DFT results

compound, symmetry, case, theory, result
Sn8AgAu6, R-3, -, PBEsol, min. optical phonon freq. at Γ (imag. as negative) 18.95 cm⁻¹
LaZrTaN3, P21/m, "P substituting for N (4-fold site), 1 in 12", SevenNet-l3i5 (machine-learned potential), ΔE_sub 1.5 eV
L21 InPd2Sc, -, "(110) slab, 4.6 Å thick", HSE06, vacuum work function 3.8 eV
Cd5Sc6Si, Cmmm, -, r2SCAN+D3(BJ), formation energy from the elements -0.4 eV/atom